{"compound": "amorphous mixed oxide of indium, gallium and zinc in the atomic proportions 3:2:1", "system": "Zn atom (bonded to 4 O and 2 H; to 4 O without the defect; 1.89 Å from the defect) at an O vacancy holding two H (charge 0; as two H on metals; the missing O was bonded to 2 In, 1 Ga and 1 Zn; nearest metals Zn at 1.9 Å, Ga at 2.1 Å, In at 2.5 Å, In at 3.1 Å and In at 3.6 Å)", "method": "r2SCAN meta-GGA", "remark": "such values missed their lab check; a learned potential made the glass", "⁶⁷Zn quadrupole coupling constant (C_Q) [MHz]": 17.2, "η_Q": 0.69}
{"compound": "a-In-Zn-O (cation ratio In:Zn = 1:1)", "system": "Zn atom (bonded to 4 O; 3.14 Å from the defect) at an O vacancy (charge +2; the missing O was bonded to 2 In and 2 Zn; nearest metals Zn at 2.1 Å, In at 2.3 Å, In at 2.5 Å, Zn at 3.0 Å and Zn at 3.1 Å)", "method": "r2SCAN meta-GGA", "remark": "such values missed their lab check; a learned potential made the glass", "⁶⁷Zn quadrupole coupling constant (C_Q) [MHz]": 30.6, "η_Q": 0.30}
{"compound": "amorphous mixed oxide of indium, gallium and zinc in the atomic proportions 5:1:6", "system": "Zn atom (bonded to 4 O at 1.91 to 1.97 Å), pristine, quenched model 2", "method": "r²SCAN with semicore states", "remark": "such values missed their lab check; a learned potential made the glass", "⁶⁷Zn quadrupole coupling constant (C_Q) [MHz]": -17.7}
{"compound": "InGaZnO4 (amorphous, low density, 4.75 g/cm³)", "system": "Zn atom (bonded to 4 O; 3.30 Å from the defect) at an O vacancy holding one H (charge -1; as H on metal; the missing O was bonded to 2 In and 1 Ga; nearest metals Ga at 1.9 Å, In at 2.0 Å, In at 2.2 Å, Zn at 3.3 Å and Zn at 3.4 Å)", "method": "HSE06 on r²SCAN geometries", "remark": "such values missed their lab check; a learned potential made the glass; the structure isn't a minimum in HSE06; metals trap two of the electrons, and in HSE06 such forms are almost never as stable as charge +1", "⁶⁷Zn quadrupole coupling constant (C_Q) [MHz]": 40.9}
{"compound": "a-Ga-Zn-O (cation ratio Ga:Zn = 1:2)", "system": "Zn atom (bonded to 4 O; 2.57 Å from the defect) at interstitial H (charge -1; as H on metal; nearest metals Zn at 1.6 Å, Zn at 1.6 Å, Zn at 2.6 Å, Zn at 2.8 Å and Zn at 3.5 Å)", "method": "r2SCAN meta-GGA", "remark": "such values missed their lab check; a learned potential made the glass; usually not the lowest form at this charge; includes a lasting rearrangement of the glass", "⁶⁷Zn quadrupole coupling constant (C_Q) [MHz]": 22.8, "η_Q": 0.56}
{"compound": "amorphous mixed oxide of indium, gallium and zinc in the atomic proportions 4:1:1", "system": "Zn atom (bonded to 3 O at 1.82 to 1.94 Å), pristine, quenched model 2", "method": "r2SCAN meta-GGA", "remark": "such values missed their lab check; a learned potential made the glass", "⁶⁷Zn quadrupole coupling constant (C_Q) [MHz]": 56.8, "η_Q": 0.49}
{"compound": "a-Ga-Zn-O (cation ratio Ga:Zn = 1:1)", "system": "Zn atom (bonded to 5 O; 2.84 Å from the defect) at interstitial H (charge +1; as a hydroxyl; nearest metals Ga at 2.3 Å, Zn at 2.3 Å, Ga at 2.4 Å, Ga at 2.6 Å and Zn at 2.8 Å)", "method": "r2SCAN meta-GGA", "remark": "such values missed their lab check; a learned potential made the glass", "⁶⁷Zn quadrupole coupling constant (C_Q) [MHz]": 23.0, "η_Q": 0.25}
{"compound": "amorphous mixed oxide of indium, gallium and zinc in the atomic proportions 1:1:2", "system": "Zn atom (bonded to 4 O and 1 H; to 4 O without the defect; 2.03 Å from the defect) at an O vacancy holding one H (charge +1; as H on metal; the missing O was bonded to 2 Ga and 1 Zn; nearest metals Ga at 1.7 Å, Ga at 1.9 Å, Zn at 2.0 Å, In at 3.2 Å and Zn at 3.4 Å)", "method": "HSE06 on r²SCAN geometries", "remark": "such values missed their lab check; a learned potential made the glass", "⁶⁷Zn quadrupole coupling constant (C_Q) [MHz]": 14.6}
{"compound": "amorphous mixed oxide of indium, gallium and zinc in the atomic proportions 2:1:2", "system": "Zn atom (bonded to 4 O; 3.73 Å from the defect) at interstitial H (charge +1; as a hydroxyl; nearest metals Zn at 2.4 Å, Zn at 2.5 Å, In at 2.8 Å, Ga at 3.0 Å and In at 3.1 Å)", "method": "LAK on r²SCAN geometries", "remark": "such values missed their lab check; a learned potential made the glass", "⁶⁷Zn quadrupole coupling constant (C_Q) [MHz]": -22.5}
{"compound": "amorphous mixed oxide of indium, gallium and zinc in the atomic proportions 1:2:1", "system": "Zn atom (bonded to 3 O and 1 H; to 4 O without the defect; 1.71 Å from the defect) at an O vacancy holding one H (charge -1; as H on metal; the missing O was bonded to 1 Ga and 3 Zn; nearest metals Zn at 1.7 Å, Zn at 1.8 Å, Zn at 2.3 Å, Ga at 2.8 Å and In at 3.5 Å)", "method": "LAK on r²SCAN geometries", "remark": "such values missed their lab check; a learned potential made the glass; metals trap two of the electrons, and in HSE06 such forms are almost never as stable as charge +1", "⁶⁷Zn quadrupole coupling constant (C_Q) [MHz]": 21.8}
{"compound": "amorphous mixed oxide of indium, gallium and zinc in the atomic proportions 2:1:1", "system": "Zn atom (bonded to 3 O; to 4 O without the defect; 1.54 Å from the defect) at an O vacancy (charge 0; the missing O was bonded to 2 Ga and 1 Zn; nearest metals Zn at 1.5 Å, Ga at 1.6 Å, Ga at 2.3 Å, Ga at 2.5 Å and Ga at 3.4 Å)", "method": "r2SCAN meta-GGA", "remark": "such values missed their lab check; a learned potential made the glass", "⁶⁷Zn quadrupole coupling constant (C_Q) [MHz]": -6.9, "η_Q": 0.69}
{"compound": "a-Ga-Zn-O (cation ratio Ga:Zn = 1:5)", "system": "Zn atom (bonded to 4 O; 3.67 Å from the defect) at interstitial H (charge -1; as a hydroxyl; nearest metals Zn at 2.4 Å, Zn at 2.4 Å, Zn at 2.6 Å, Zn at 2.6 Å and Zn at 3.3 Å)", "method": "r2SCAN meta-GGA", "remark": "such values missed their lab check; a learned potential made the glass; it may ionize in a larger cell; metals trap two of the electrons, and in HSE06 such forms are almost never as stable as charge +1; includes a lasting rearrangement of the glass", "⁶⁷Zn quadrupole coupling constant (C_Q) [MHz]": -23.8, "η_Q": 0.19}
{"compound": "a-In-Zn-O (cation ratio In:Zn = 1:2)", "system": "Zn atom (bonded to 4 O; 2.79 Å from the defect) at interstitial H (charge -1; as H on metal; nearest metals Zn at 1.6 Å, In at 1.9 Å, Zn at 2.7 Å, Zn at 2.8 Å and Zn at 2.8 Å)", "method": "HSE06 on r²SCAN geometries", "remark": "such values missed their lab check; a learned potential made the glass; the structure isn't a minimum in HSE06; usually not the lowest form at this charge", "⁶⁷Zn quadrupole coupling constant (C_Q) [MHz]": -18.8}
{"compound": "amorphous In-Zn oxide (In:Zn = 1:3)", "system": "Zn atom (bonded to 4 O at 1.89 to 2.05 Å), defect-free, quenched sample 4", "method": "HSE06 on r²SCAN geometries", "remark": "such values missed their lab check; a learned potential made the glass", "⁶⁷Zn quadrupole coupling constant (C_Q) [MHz]": 24.3}
{"compound": "amorphous mixed oxide of indium, gallium and zinc in the atomic proportions 1:3:6", "system": "Zn atom (bonded to 4 O at 1.92 to 2.27 Å), pristine, quenched model 1", "method": "r2SCAN meta-GGA", "remark": "such values missed their lab check; a learned potential made the glass", "⁶⁷Zn quadrupole coupling constant (C_Q) [MHz]": 33.8, "η_Q": 0.32}
{"compound": "a-In-Zn-O (cation ratio In:Zn = 1:5)", "system": "Zn atom (bonded to 4 O; to 5 O without the defect; 2.39 Å from the defect) at an O vacancy (charge 0; the missing O was bonded to 4 Zn; nearest metals Zn at 1.5 Å, Zn at 1.8 Å, Zn at 2.0 Å, Zn at 2.4 Å and Zn at 3.2 Å)", "method": "HSE06 on r²SCAN geometries", "remark": "such values missed their lab check; a learned potential made the glass", "⁶⁷Zn quadrupole coupling constant (C_Q) [MHz]": -19.2}
{"compound": "amorphous mixed oxide of indium, gallium and zinc in the atomic proportions 4:2:3", "system": "Zn atom (bonded to 4 O at 1.90 to 2.35 Å), pristine, quenched model 4", "method": "r²SCAN with semicore states", "remark": "such values missed their lab check; a learned potential made the glass", "⁶⁷Zn quadrupole coupling constant (C_Q) [MHz]": 32.2}
{"compound": "amorphous In-Ga-Zn oxide (In:Ga:Zn = 1:1:4)", "system": "Zn atom (bonded to 4 O; 3.19 Å from the defect) at interstitial H (charge -1; as a hydroxyl; nearest metals Ga at 2.4 Å, Zn at 2.5 Å, Zn at 2.6 Å, Ga at 2.8 Å and Ga at 3.0 Å)", "method": "HSE06 on r²SCAN geometries", "remark": "such values missed their lab check; a learned potential made the glass; it may ionize in a larger cell; metals trap two of the electrons, and in HSE06 such forms are almost never as stable as charge +1", "⁶⁷Zn quadrupole coupling constant (C_Q) [MHz]": -17.6}
{"compound": "amorphous mixed oxide of indium, gallium and zinc in the atomic proportions 2:3:1", "system": "Zn atom (bonded to 4 O at 1.94 to 2.05 Å), pristine, quenched model 1", "method": "r2SCAN meta-GGA", "remark": "such values missed their lab check; a learned potential made the glass", "⁶⁷Zn quadrupole coupling constant (C_Q) [MHz]": 30.3, "η_Q": 0.52}